cubic perovskite KTaO3, Pb_{K} center, 25% Pb by PBEsol (remark: doubtful) → net spin magnetic moment per cell 0.251 μ_B, highest spin magnetic moment among all atomic sites 0.026 μ_B
Mo2Ga5 (P4/mbm) by PET-OMat-S (machine-learned potential) (remark: without LO-TO splitting) → top zone-centre optical mode 264 cm^-1
NiPtMn2 (I4/mmm) by r²SCAN (remark: not the ground state; doubtful: it includes the strain energy of another functional's geometry) → excess enthalpy over a mechanical mixture of P4/mmm NiMn and P4/mmm PtMn 9.187 meV/atom
Fe2CuNi (No. 123) by LDA → magnetization M 1.54 μ_B/atom
MgZn4O5 (No. 160), N_{O} center (site 4 of 5), 20% N by PBEsol → net spin magnetic moment per cell 0.951 μ_B, highest spin magnetic moment among all atomic sites 0.596 μ_B
K4AgAuSb2 (No. 12) by PET-MAD-S 1.6 (machine-learned potential) → enthalpy of formation -0.57 eV atom⁻¹
HfTiSi4 (No. 38), (010)-oriented surface, 5.4 Å film by PBEsol → average distance from each atom to its closest neighbor 2.506 angstrom, extent of the slab's atomic coordinates along the surface normal 3.836 angstrom, minimum distance between any two atoms 2.374 angstrom
α-quartz GeO2 (P3121), (0001) surface, 9.6 Å film by PBE+D3(BJ) → specific surface energy 0.86 J/m2